Simulation summary

| Crystal | Symmetry | System | Theory | Result |
|---|---|---|---|---|
| pyrite-type iron ditelluride | - | - | PBE | lowest q = 0 optical phonon frequency ν_opt (minus sign if imaginary) 96.65 cm^-1 |
| orthorhombic ordered In0.5Al0.5P0.5Sb0.5 | Pmm2, No. 25 | (001) biaxial strain, ε = +2% | r²SCAN | lowest q = 0 optical phonon frequency ν_opt (minus sign if imaginary) 70.82 cm^-1 |
| trigonal magnesium germanium nitride | P3m1, No. 156 | shear strain of +2.25% between the [1-100] and [0001] directions | PBE | lowest q = 0 optical phonon frequency ν_opt (minus sign if imaginary) 157.0 cm^-1 |
| 2H graphite (carbon) | - | - | r2SCAN+rVV10 | lowest q = 0 optical phonon frequency ν_opt (minus sign if imaginary) 50.72 cm^-1 |
| trigonal GeSSe | P3m1, No. 156 | - | LDA | lowest q = 0 optical phonon frequency ν_opt (minus sign if imaginary) 123.6 cm^-1 |
| KNO2 | Imm2 | - | PBEsol+D3 | lowest q = 0 optical phonon frequency ν_opt (minus sign if imaginary) 99.46 cm^-1 |
| orthorhombic Zn2CdO3 | Imm2, No. 44 | (001) biaxial strain, ε = -1.5% | PET-MAD-S 1.6 (machine-learned potential) | lowest q = 0 optical phonon frequency ν_opt (minus sign if imaginary) 73.36 cm^-1 |
| rock-salt zirconium nitride | Fm-3m, No. 225 | under uniaxial strain of +2.25% in the [001] direction, other dimensions fixed | PET-OMAD-S (machine-learned potential) | lowest q = 0 optical phonon frequency ν_opt (minus sign if imaginary) 440.6 cm^-1 |
| Mg4GeSiO8 | I-4 | - | MACE-MPA-0 (machine-learned potential) | lowest q = 0 optical phonon frequency ν_opt (minus sign if imaginary) 112.8 cm^-1 |
| hexagonal Al3Nb3C5 | P63/mmc, No. 194 | - | PET-MAD-S 1.6 (machine-learned potential) | lowest q = 0 optical phonon frequency ν_opt (minus sign if imaginary) 47.55 cm^-1 |
| LaIrSi3 | I4mm | -1.5% biaxial strain in the (110) plane | MACE-MPA-0 (machine-learned potential) | lowest q = 0 optical phonon frequency ν_opt (minus sign if imaginary) 102.2 cm^-1 |
| tetragonal ordered GaP0.25As0.75 | P-4m2, No. 115 | lattice fixed to that of Al4PAs3 | PBEsol | lowest q = 0 optical phonon frequency ν_opt (minus sign if imaginary) 68.73 cm^-1 |
| Li3AgCl3Br | I4mm | +1% uniaxial strain along [110] | PBE | lowest q = 0 optical phonon frequency ν_opt (minus sign if imaginary) 44.06 cm^-1; average electronic part of the relative permittivity 3.365 |
| rhombohedral ordered LiTa0.5Nb0.5O3 | R-3, No. 148 | - | vdW-DF | lowest q = 0 optical phonon frequency ν_opt (minus sign if imaginary) -139.2 cm^-1 |
| AgInPCl | P3m1 | - | PET-OMAD-S+D3(BJ) (machine-learned potential) | lowest q = 0 optical phonon frequency ν_opt (minus sign if imaginary) 27.97 cm^-1 |
| hexagonal WTiS2Se2 | P-6m2, No. 187 | - | GFN1-xTB (tight binding) | lowest q = 0 optical phonon frequency ν_opt (minus sign if imaginary) 11.76 cm^-1 |